* CaScO(BO$_3$) (Pnma): r²SCAN shear modulus of elasticity 55 GPa, Young's modulus E 144 GPa